Formula, Space group, System, Theory, Result
zinc-blende silicon carbide, -, "[001] axis strained by -1.5%, remaining dimensions unchanged", DFT (PBE), mean distance to the closest neighbouring atom 1.887 Å; minimum distance from C to its nearest neighbors 1.887 Å; largest C–ligand distance in the first coordination shell 1.887 Å
WMo3SSe7, -, "sheet, +1% biaxial strain in its plane", DFT (r2SCAN), mean distance to the closest neighbouring atom 2.506 Å; out-of-plane distance between the outermost atoms 3.379 Å; minimum distance from Se to its nearest neighbors 2.534 Å; largest Se–ligand distance in the first coordination shell 2.554 Å
Ti2Sn3O10, "Cmmm, orthorhombic", under +1.5% shear between [001] and [010], DFT (PBE), mean distance to the closest neighbouring atom 2.002 Å; minimum distance from Sn to its nearest neighbors 2.059 Å; largest Sn–ligand distance in the first coordination shell 2.119 Å
NbMoN2, P-6m2, +2.25% shear strain between [0001] and [1-100], DFT (r2SCAN), mean distance to the closest neighbouring atom 2.179 Å; minimum distance from Nb to its nearest neighbors 2.198 Å; largest Nb–ligand distance in the first coordination shell 2.249 Å
PtNi6CuAl8, Pmmm, "-1.5% uniaxial strain along [001], other dimensions held", DFT-LDA, mean distance to the closest neighbouring atom 2.459 Å; minimum distance from Ni to its nearest neighbors 2.432 Å; largest Ni–ligand distance in the first coordination shell 2.463 Å
RuPtGeSi, "P21, monoclinic", "+3% biaxial strain in (010), no Poisson relaxation", DFT (PBE), mean distance to the closest neighbouring atom 2.555 Å; minimum distance from Ge to its nearest neighbors 2.601 Å; largest Ge–ligand distance in the first coordination shell 3.276 Å
In6AsPO8, P23, on the lattice of Li6AsPO8, DFT (PBEsol), mean distance to the closest neighbouring atom 1.884 Å; average nearest-neighbor distance at the 4-coordinate In site 2.012 Å
MnMoGe2, P21, "+2% biaxial strain in the (001) plane, other dimensions held", DFT (PBE), mean distance to the closest neighbouring atom 2.524 Å; minimum distance from Ge to its nearest neighbors 2.520 Å; largest Ge–ligand distance in the first coordination shell 3.181 Å
Pb2HfNbO6, "I4mm, tetragonal", at the lattice parameters of Pb2HfTiO6, DFT (PBEsol), mean distance to the closest neighbouring atom 2.138 Å; average nearest-neighbor distance at the 6-coordinate Nb site 1.985 Å
Mn2Fe3Ni5, "P2/m, monoclinic", "+3% biaxial strain in (001), no Poisson relaxation", DFT (PBE), mean distance to the closest neighbouring atom 2.538 Å; minimum distance from Ni to its nearest neighbors 2.518 Å; largest Ni–ligand distance in the first coordination shell 2.676 Å
HfSiC2, "R3m, rhombohedral", "+2.25% biaxial strain in (0001), no Poisson relaxation", DFT (PBE), mean distance to the closest neighbouring atom 1.999 Å; minimum distance from Hf to its nearest neighbors 2.133 Å; largest Hf–ligand distance in the first coordination shell 2.233 Å
TiCoRu3Si10, "R3m, rhombohedral", at the lattice parameters of TiCoNi3Si10, DFT (PBE), mean distance to the closest neighbouring atom 2.337 Å; average nearest-neighbor distance at the 8-coordinate Ru site 2.392 Å
Ag2InSn, "Cmmm, orthorhombic", "+2% biaxial strain in (010), no Poisson relaxation", DFT (r2SCAN), mean distance to the closest neighbouring atom 3.125 Å; minimum distance from Sn to its nearest neighbors 3.125 Å; largest Sn–ligand distance in the first coordination shell 3.218 Å
FeNi4, "C2/m, monoclinic", "[100] axis strained by +1.6%, remaining dimensions unchanged", DFT (PBE), mean distance to the closest neighbouring atom 2.491 Å; minimum distance from Fe to its nearest neighbors 2.491 Å; largest Fe–ligand distance in the first coordination shell 2.527 Å
BaSrTiHfO6, "I-4, tetragonal", "+2% biaxial strain in (110), no Poisson relaxation", DFT (PBEsol), mean distance to the closest neighbouring atom 2.152 Å; minimum distance from Ti to its nearest neighbors 1.961 Å; largest Ti–ligand distance in the first coordination shell 2.059 Å
TiSnSe4, P2/m, "-3% biaxial strain in the (100) plane, other dimensions held", r²SCAN+D3(BJ), mean distance to the closest neighbouring atom 2.574 Å; minimum distance from Sn to its nearest neighbors 2.652 Å; largest Sn–ligand distance in the first coordination shell 2.693 Å
TiNbSi4, F222, "-2.25% biaxial strain in the (001) plane, other dimensions held", DFT (PBEsol), mean distance to the closest neighbouring atom 2.520 Å; minimum distance from Ti to its nearest neighbors 2.544 Å; largest Ti–ligand distance in the first coordination shell 3.167 Å
Cd2Zn3O5, "R3m, rhombohedral", "+3% biaxial strain in (10-10), no Poisson relaxation", DFT (PBE), mean distance to the closest neighbouring atom 2.070 Å; minimum distance from O to its nearest neighbors 2.008 Å; largest O–ligand distance in the first coordination shell 2.288 Å
VOBr (vanadium(III) oxybromide), -, "sheet, +0.75% in-plane biaxial strain", DFT (r2SCAN), mean distance to the closest neighbouring atom 2.161 Å; out-of-plane distance between the outermost atoms 5.462 Å; minimum distance from V to its nearest neighbors 1.978 Å; largest V–ligand distance in the first coordination shell 2.114 Å
Al4P3As, R3m, +4.5% shear strain between [1-100] and [0001], DFT (PBE), mean distance to the closest neighbouring atom 2.390 Å; minimum distance from Al to its nearest neighbors 2.384 Å; largest Al–ligand distance in the first coordination shell 2.475 Å
AlIn2Ga3N6, Cm, "+1.5% uniaxial strain along [100], other dimensions held", DFT (PBE), mean distance to the closest neighbouring atom 1.976 Å; minimum distance from Ga to its nearest neighbors 1.939 Å; largest Ga–ligand distance in the first coordination shell 2.056 Å
HfS2 (hafnium disulphide), -, "sheet, at the lattice parameters of TaS2", DFT (PBE), mean distance to the closest neighbouring atom 2.503 Å; out-of-plane distance between the outermost atoms 3.134 Å; average nearest-neighbor distance at the 6-coordinate Hf site 2.503 Å
MoSSe, "P-6m2, hexagonal", under +4.5% shear between [11-20] and [1-100], PBE+D3(BJ), mean distance to the closest neighbouring atom 2.447 Å; minimum distance from Se to its nearest neighbors 2.499 Å; largest Se–ligand distance in the first coordination shell 2.529 Å
SbI3 (antimony triiodide), "P63, hexagonal", "[11-20] axis strained by -3.6%, remaining dimensions unchanged", r²SCAN+D3(BJ), mean distance to the closest neighbouring atom 2.811 Å; minimum distance from I to its nearest neighbors 2.807 Å; largest I–ligand distance in the first coordination shell 3.401 Å
WMoO6, -, "sheet, -0.8% in-plane biaxial strain", DFT (PBE), mean distance to the closest neighbouring atom 1.785 Å; out-of-plane distance between the outermost atoms 6.510 Å; minimum distance from W to its nearest neighbors 1.706 Å; largest W–ligand distance in the first coordination shell 2.008 Å
LaSi2 (lanthanum disilicide), "P6/mmm, hexagonal", at the lattice parameters of LaGa2, DFT (PBEsol), mean distance to the closest neighbouring atom 2.744 Å; average nearest-neighbor distance at the 3-coordinate Si site 2.467 Å
La3Sn4, "Cmcm, orthorhombic", "[010] axis strained by -2.25%, remaining dimensions unchanged", DFT (PBE), mean distance to the closest neighbouring atom 3.128 Å; minimum distance from La to its nearest neighbors 3.181 Å; largest La–ligand distance in the first coordination shell 3.526 Å
Co2Ni2SiGe, "Pm, monoclinic", "[001] axis strained by +1.5%, remaining dimensions unchanged", DFT (PBEsol), mean distance to the closest neighbouring atom 2.316 Å; minimum distance from Co to its nearest neighbors 2.255 Å; largest Co–ligand distance in the first coordination shell 2.795 Å
Au3AgIn, "P3m1, trigonal", "+2% biaxial strain in (0001), no Poisson relaxation", DFT-LDA, mean distance to the closest neighbouring atom 2.730 Å; minimum distance from Au to its nearest neighbors 2.699 Å; largest Au–ligand distance in the first coordination shell 3.203 Å
Fe2Co3Ni, "Cm, monoclinic", "+2.25% biaxial strain in (100), no Poisson relaxation", DFT (PBE), mean distance to the closest neighbouring atom 2.423 Å; minimum distance from Ni to its nearest neighbors 2.475 Å; largest Ni–ligand distance in the first coordination shell 2.880 Å
GaAlP2, "P-4m2, tetragonal", "+1.5% biaxial strain in (001), no Poisson relaxation", DFT (PBE), mean distance to the closest neighbouring atom 2.406 Å; minimum distance from Ga to its nearest neighbors 2.409 Å; largest Ga–ligand distance in the first coordination shell 2.413 Å
In2O, Pn-3m, -, DFT-LDA, mean distance to the closest neighbouring atom 2.151 Å; lattice constant a 4.969 Å; average nearest-neighbor distance at the 2-coordinate In site 2.151 Å